First-principles data

Crystal & Symmetry & System & Functional & Remark & Result \\
\hline
WCu3 & P63/mmc & on the lattice of WIr3 & GGA-PBEsol & - & density of states within about 0.2 eV of the Fermi level 0.820 states/eV per atom \\
Ta$_2$Si$_3$C$_5$ & P3m1 & -2.25% axial strain in the [0001] direction & r²SCAN & - & mean transverse strain 0.483 % \\
MgZrIrTl & F-43m & - & SG4 & - & calculated smallest direct gap 1.081 eV \\
ordered Cd$_{0.4}$Zn$_{0.6}$S$_{0.2}$Se$_{0.8}$ & R3m & (11-20) plane strained biaxially by -4.5%, remaining dimensions unchanged & r²SCAN & without LO-TO splitting & highest zone-center phonon frequency 356 cm-1 \\